| compound | space group | system | method | result |
|---|---|---|---|---|
| tetragonal copper tin oxide CuSnO2 | P4mm | two-dimensional crystal, layer count 1 | PBE+D3(BJ) | avg. NN distance rNN 2.024 Å; z_max − z_min of the atomic positions 1.554 Å; lattice parameter along the a axis 3.826 Å |
| TaNbW2S8 | - | sheet | PBE | avg. NN distance rNN 2.434 Å; z_max − z_min of the atomic positions 3.136 Å; lattice parameter along the a axis 6.549 Å; lattice parameter b 11.37 Å; average distance from Nb to its 6 nearest neighbors 2.468 Å; average distance from Ta to its 6 nearest neighbors 2.464 Å |